Computed values

- Ca$_{2}$Mg$_{2}$AgAu$_{3}$Zn$_{2}$ [C2, no. 5], lattice fixed to that of Sr$_{2}$Mg$_{2}$AgAu$_{3}$Zn$_{2}$: PBEsol DOS near E$_{F}$ (about ±0.2 eV) 0.419 states/eV per atom